{"formula": "antipolar orthorhombic Pbca ZrO2 with a titanium cation fraction of 6.25%", "case": "epitaxially strained to the (111) plane of the polar phase at -1% biaxial strain, in its own lowest-energy orientation, single Zr30Ti2O64 SQS", "xc": "DFT (LDA)", "remark": "not checked against measurements", "energy difference from the polar Pca2_1 film, E − E_film(Pca2_1) [meV per formula unit]": -15.5}
{"formula": "Mn diffusion within the Σ5 symmetric tilt grain boundary with (210) boundary plane and [001] tilt axis in fcc Cu", "xc": "RPBE", "remark": "the same calculation in r2SCAN missed its lab check", "segregation energy from the Cu lattice interior, most stable bulk site as reference (negative = stable segregation) [eV]": -0.18}
{"formula": "gaseous Ru(thd)3", "case": "thd: 2,2,6,6-tetramethyl-3,5-heptanedionato", "xc": "ωB97M-V//PBE0-D3(BJ)", "ground-state multiplicity": 2}
{"formula": "MgO", "case": "H–H defect pair (H(i)–H(i)), charge +1, spin 1/2, about D2h symmetry, nucleus: O with 6 Mg at 2.07 to 2.16 Å, 3.07 Å from the atom with the most spin, mean of 4 alike", "xc": "hybrid DFT (HSE06)", "remark": "this charge is never the stable one", "¹⁷O Fermi contact term [MHz]": -12.8, "¹⁷O axial hyperfine parameter b with A∥ = a + 2b [MHz]": -2.44, "oxygen-17 quadrupole coupling constant (QCC) [MHz]": -0.22, "asymmetry parameter of the electric-field-gradient (EFG) tensor": 0.03, "∫(ρ↑ − ρ↓) dV over the atom's Voronoi cell [electrons]": 0.014, "l = 0 projected spin population in the atom's PAW sphere [electrons]": 0.001}
{"formula": "a-Al2O3 (7.2 OH/nm²)", "case": "reaction [C2H5S]* + Mo(CO)6 → [C2H5S]Mo(CO)5* + CO at a full inhibitor layer of ethanethiol (bound by EtSH + OH* → C2H5S* + H2O; 4.5 per nm²), less one molecule per cell,, 1.11 nm² supercell, gas pressure 10 Pa", "xc": "transition-state theory on r²SCAN+rVV10", "remark": "not checked against measurements; one patch of a glass that a learned potential made; the slab has a lower form; with estimated vibrations", "log10 of the net rate per site in s⁻¹ at 150 °C, ignoring competing reactions": -7.8, "log10 of the net rate per site in s⁻¹ at 250 °C, ignoring competing reactions": -6.3, "log10 of the net rate per site in s⁻¹ at 350 °C, ignoring competing reactions": -5.2}
{"formula": "isolated slab with 8 metal-atom layers built from bulk ferroelectric Pca21 HfO2 in the (101) orientation", "case": "clean slab at -3% equibiaxial strain, polar axis along [001], surfaces named for the initial (as-cut) polarization direction", "xc": "r²SCAN+rVV10", "remark": "this method missed its lab check; the film left that phase as it relaxed, and what it became depends on the search", "relaxation of the metal-layer spacing d_1,2 compared with the bulk crystal (first layer on the positive side of the polarization) [%]": -0.7, "relaxation of the metal-layer spacing d_2,3 compared with the bulk crystal (first layer on the positive side of the polarization) [%]": 8.0, "relaxation of the metal-layer spacing d_3,4 compared with the bulk crystal (first layer on the positive side of the polarization) [%]": 8.4, "relaxation of the metal-layer spacing d_4,5 compared with the bulk crystal (first layer on the positive side of the polarization) [%]": 6.0, "relaxation of the metal-layer spacing d_5,6 compared with the bulk crystal (first layer on the positive side of the polarization) [%]": 8.4, "relaxation of the metal-layer spacing d_6,7 compared with the bulk crystal (first layer on the positive side of the polarization) [%]": 8.1}
{"formula": "amorphous InGaZnO4 (cooled at 3 K/ps)", "case": "O atom (bonded to 3 In; 1.70 Å from the defect) at interstitial H (charge +1; as a hydroxyl; nearest metals Ga at 2.3 Å, In at 2.5 Å, In at 2.8 Å, In at 3.1 Å and Zn at 3.2 Å)", "xc": "DFT (r2SCAN)", "remark": "such values missed their lab check; a learned potential made the glass", "¹⁷O C_Q [MHz]": -4.17, "EFG tensor asymmetry": 0.80}
{"formula": "bare W(110)", "case": "reaction HfCp2Me2 → Hf(C5H5)2Me* + Me* (HfCp2Me2 = bis(cyclopentadienyl)dimethylhafnium) at a full inhibitor layer of ethanol (bound by EtOH → C2H5O* + ½ H2; 6.7 per nm²), less one molecule per cell,, 1.48 nm² cell", "xc": "r²SCAN+rVV10", "remark": "an unconfirmed saddle; the reference layer relaxed to a lower form", "Hf–C distance of the forming or breaking bond in the activated complex [angstrom]": 3.33, "C–W distance of the forming or breaking bond in the activated complex [angstrom]": 2.96}
{"formula": "4H-SiC", "case": "P–vacancy defect pair (PSi–VSi), 4H polytype, charge -2, spin 1/2, on the hexagonal site of Si and the quasi-cubic site of Si, about C1 symmetry, nucleus: C with 3 Si at 1.78 to 1.79 Å, 3.38 Å from the atom with the most spin", "xc": "r²SCAN on HSE06 geometries", "remark": "in a test radical the isotropic part was over 25% off the all-electron value", "isotropic ¹³C hyperfine coupling constant [MHz]": 34.6, "¹³C anisotropic hyperfine parameter b (A∥ = a + 2b) [MHz]": 13.5}
{"formula": "Ti5Si3", "sg": "P6_3/mcm", "xc": "DFT-PBEsol", "remark": "not checked against measurements", "Schottky defect formation energy per formula unit, non-interacting defects [eV]": 20.78, "formation energy of a well-separated antisite pair [eV]": 4.79, "EFP(Ti) for a non-interacting vacancy and interstitial [eV]": 5.48, "EFP(Si) for a non-interacting vacancy and interstitial [eV]": 3.61}
{"formula": "gas-phase dissociation TiMeCl⁻ → TiCl + CH3⁻", "xc": "ωB97M-V//ωB97X-D3(BJ)", "remark": "not checked against measurements; a ground state's spin is unsure", "D(0 K) [eV]": 3.67}
{"formula": "a-SiO_x with x = 1.5 (simulation cell: Si44O66)", "case": "reaction Si-O + HF → Si-F + H-O of one molecule with one Si-O bond, at one 1.65 Å bond picked for a low product, with the attacked Si bonded to 2 O and 2 Si, and the leaving O to 2 Si at an angle of 153° to the bond, at the transition state", "xc": "r²SCAN+rVV10", "remark": "the glass is a bond-switching model", "imaginary vibrational frequency with the remaining glass atoms frozen [cm^-1]": 399, "interatomic distance from the attacked Si center to the leaving-group O [angstrom]": 1.85, "distance between the attacked Si and the F of the molecule [angstrom]": 2.01, "separation between the incoming molecule's F and the transferred H [angstrom]": 1.28, "distance d(O–H) between the leaving and transferred atoms [angstrom]": 1.11}
{"formula": "aqueous-phase hydrolysis of the Ge-Si linkage by water in the GeH(SiH3)F-SiH3 cluster representing SiGe", "case": "microsolvated by 3 additional waters, in pure water, associative channel", "xc": "LC-ωPBE-D3(BJ)/SMD//B3LYP-D4", "remark": "this method missed its lab check; no saddle was found, so a constrained structure stands in for it", "Gibbs energy of activation Δ‡G for TS1 measured from the isolated reactants (formation of the Ge-O bond, 25 °C) [kJ mol⁻¹]": 25.2}
{"formula": "CoSi2", "sg": "Fm-3m", "case": "Mo on Si's site, rich limits set by the pure elements or spontaneous vacancies, ignoring other compounds", "xc": "DFT (r2SCAN)", "remark": "not checked against measurements", "dissolution energy of Mo from bulk Mo (Co-rich) [eV]": 0.09, "dissolution energy of Mo from bulk Mo (Si-rich) [eV]": 0.71}
{"formula": "atomic P adsorbed on Si-terminated RhSi(011) (MnP structure type, axes b < a < c)", "case": "supercell area of 1.58 nm²", "xc": "rev-vdW-DF2", "remark": "not checked against measurements; at best metastable in rev-vdW-DF2; lies above a mixture of thinner and denser layers in rev-vdW-DF2", "average formation energy per adsorbate with respect to PH3 and H2 gases, 15.8 adsorbates/nm² [eV]": -0.46}
{"formula": "interstitial O in amorphous Ga-Zn oxide (Ga:Zn = 5:1)", "case": "charge 0, as a peroxide ion, with O bonded to Ga at 1.94 Å, Ga at 2.03 Å, and O bonded to Ga at 1.91 Å, Ga at 2.08 Å", "xc": "DFT (r2SCAN)", "remark": "a learned potential made the glass", "O–O bond distance [angstrom]": 1.506, "highest harmonic vibrational frequency of the defect atoms (host fixed) [cm^-1]": 874, "mean Bader atomic charge QB of the specified O atoms [e]": -0.72}
{"formula": "sublimation Ga2(C6H14NO)2(tBu)4(s) → Ga2(C6H14NO)2(tBu)4(g) (C6H14NO has SMILES CC(C)(C)NCC[O-])", "case": "molecular crystal, sp. gr. P21/c, Z(primitive) = 2", "xc": "r²SCAN+rVV10//rev-vdW-DF2", "remark": "the same calculation in rev-vdW-DF2 missed its lab check on differences between like compounds", "sublimation energy at 0 K without ZPE [kJ mol⁻¹]": 167.8, "molar enthalpy of sublimation at T = 298 K, taken as the electronic sublimation energy minus 2RT [kJ mol⁻¹]": 162.8}
{"formula": "bare AlN(10-10)", "case": "surface N atom (bonded to 3 Al, and to Al of the adsorbate; level with the adsorbate-free surface's top heavy atom; one of 2 alike) beside intact adsorbed AlCl3, coverage 1.08 per nm²", "xc": "PBEsol ΔSCF on r²SCAN+rVV10 geometries", "remark": "its lab check passed, but had no case like this; at best metastable, as a reacted form is lower", "N 1s core ionization energy (relative to the vacuum level of the surface with no adsorbate, calibrated using one experimental peak) [eV]": 401.54, "N 1s relative binding energy (substrate line set to zero) [eV]": 0.18}
{"formula": "loss of one H atom from adsorbed SiHOH to the Mo(111) surface, leaving SiOH* and H*", "xc": "harmonic transition-state theory on optB88-vdW//rev-vdW-DF2", "remark": "the same calculation in rev-vdW-DF2 missed its lab check on barriers", "log10 kf(200 °C) in s⁻¹": 11.8, "log10 kf(300 °C) in s⁻¹": 12.0, "log10 kf(400 °C) in s⁻¹": 12.2, "log10 kb (s⁻¹ per site, unit coverages) at 300 °C": 9.3}
{"formula": "Mo(NMe2)4 adsorbed on Si(100)-(2×1), with one H on each dimer atom", "case": "adsorbed without dissociation, 0.85/nm²", "xc": "HSE06-D3//r²SCAN+rVV10", "remark": "not checked against measurements; the gap nearly closes, so it's sensitive to the cell and method", "adsorption energy E_ads (negative = exothermic) [eV]": -0.85}
{"formula": "Al(NH2) → Al + NH2 (gas phase)", "xc": "CCSD(T)//ωB97X-D3(BJ)", "remark": "not checked against measurements", "BDE(0 K) [eV]": 4.37}
{"formula": "an isolated pair of neutral Rh atoms", "case": "lowest electronic state found, relative to the separate atoms", "xc": "scalar-relativistic r²SCAN", "remark": "not checked against measurements", "E_int at R = 0.35 Å [eV]": 8104.2, "E_int at R = 0.4 Å [eV]": 5554.8, "E_int at R = 0.45 Å [eV]": 3945.7, "E_int at R = 0.5 Å [eV]": 2900.2, "E_int at R = 0.6 Å [eV]": 1653.6, "E_int at R = 0.7 Å [eV]": 959.4}
{"formula": "the fourth transition state in the aqueous cleavage of the Hf-O bond of Hf(OH)3-OTi(OH)3 (a cluster model of doped or mixed HfO2) by HF2⁻", "case": "3 further explicit waters, etchant at 1 mol/L, a path on which the metal first binds the new group; at this point: Hf-O breaks", "xc": "B3LYP-D4/C-PCM", "interatomic distance r(Hf-O) for the bond to the departing group [angstrom]": 3.316, "unsigned wavenumber of the imaginary mode [cm^-1]": 42}
{"formula": "amorphous Si3N4 film surface with NH2 and NH site densities of 4.3 and 4.3 nm⁻², respectively", "case": "reaction N-H* + Ru(PhEt)(Et-chd) → N-Ru(PhEt)(Et-chd·H)* (Ru(PhEt)(Et-chd) = (1-ethyl-1,4-cyclohexadiene)(ethylbenzene)ruthenium), surface cell area 1.16 nm²", "xc": "r²SCAN+rVV10", "remark": "its edge-sharing tetrahedra may be unusually reactive; one patch of a glass that a learned potential made; the path runs on past a lower product; the slab has a lower form", "H–C bond length of the newly formed bond in the product [angstrom]": 1.23, "Ru–N bond length of the newly formed bond in the product [angstrom]": 2.06}
{"formula": "inverse perovskite Ba3PbO", "sg": "Pm-3m", "case": "r2SCAN structure", "xc": "DFT-PBEsol", "remark": "without dispersion, so weakly bound layers or chains may lie too far apart; its Fermi surface is small, so slight doping could change this greatly; it has a gap, or nearly one, in some functional, so may be no metal", "ρ₀λ product (constant mean free path approximation) [×10⁻¹⁶ Ω m²]": 506}
{"formula": "hydrogen-free a-SiOC containing 9 at.% carbon (Si42C10O64 cell)", "case": "reaction Si-O + H2 → Si-H + H-O of one molecule with one Si-O bond, product of attack on a representative 1.61 Å Si–O bond, attacked Si initially coordinated by 4 O, leaving O by 2 Si at 121° to that bond", "xc": "r²SCAN+rVV10", "remark": "the glass is a bond-switching model; the attacked bond doesn't fully break", "interatomic distance from the attacked Si center to the leaving-group O [angstrom]": 1.91, "distance between the attacked Si and the attacking H of the molecule [angstrom]": 1.48, "d(H_attacking–H_transferred) [angstrom]": 2.12, "distance d(O–H) between the leaving and transferred atoms [angstrom]": 0.98}
{"formula": "gaseous tBuNH2", "case": "name: tert-butylamine", "xc": "ωB97M-V//ωB97X-D3(BJ)", "energy change on structural relaxation of the cation after vertical ionization [eV]": -0.71}
{"formula": "wz-AlN with a cation-site Nd concentration of 25%", "case": "0 GPa, Al36Nd12N48 quasirandom supercell, single configuration, one polar domain", "xc": "DFT-PBEsol", "remark": "not checked against measurements", "piezoelectric constant e33 [C m⁻²]": 1.55, "piezoelectric constant e31 [C m⁻²]": -0.74, "piezoelectric constant e15 [C m⁻²]": -0.56, "e31,eff of a substrate-clamped thin film [C m⁻²]": -1.38}
{"formula": "NiSi2", "case": "(221) surface, fluorite structure, unreconstructed, terrace ending in a whole Si-Ni-Si layer, vicinal to (111), lowest-energy edge termination in PBEsol at midway chemical potentials, whose least coordinated atom is Ni with 6 neighbours, stoichiometric", "xc": "LDA on rescaled PBEsol geometries", "remark": "not checked against measurements", "surface formation energy [J m-2]": 1.4}
{"formula": "NiAl", "sg": "Pm-3m", "case": "Sb at the Ni position (SbNi)", "xc": "DFT (r2SCAN)", "remark": "not checked against measurements; may not be converged with the cell's size", "relative formation energy of Sb (most stable site = 0) under extreme Ni-rich conditions, at which a native defect forms at no energy cost [eV]": 3.26, "relative formation energy of Sb (most stable site = 0) under extreme Al-rich conditions, at which a native defect forms at no energy cost [eV]": 1.21, "E_f − E_f,min for Sb sites at mid-range chemical potentials [eV]": 2.23}
{"formula": "amorphous InGaZnO_x (In/Ga/Zn molar ratio 1/1/2)", "case": "Ga atom (bonded to 4 O; 2.62 Å from the defect) at interstitial H (charge -1; as a hydroxyl; nearest metals Ga at 2.3 Å, Zn at 2.4 Å, Zn at 2.5 Å, Ga at 2.6 Å and In at 2.8 Å)", "xc": "HSE06 on r²SCAN geometries", "remark": "such values missed their lab check; a learned potential made the glass; metals trap two of the electrons, and in HSE06 such forms are almost never as stable as charge +1; includes a lasting rearrangement of the glass; the sign means little, as η is near 1", "quadrupole interaction constant C_Q of the ⁷¹Ga nucleus [MHz]": 12.1}
{"formula": "loss of one F atom from adsorbed PF3 to the Ir(111) surface, leaving PF2* and F*", "xc": "harmonic transition-state theory on rev-vdW-DF2", "remark": "this method missed its lab check on barriers", "log10 kf(200 °C) in s⁻¹": -1.4, "log10 kf(300 °C) in s⁻¹": 1.0, "log10 kf(400 °C) in s⁻¹": 2.8, "log10 kb (s⁻¹ per site, unit coverages) at 300 °C": 5.9, "log10 of the reactive sticking probability at 300 °C": -0.1}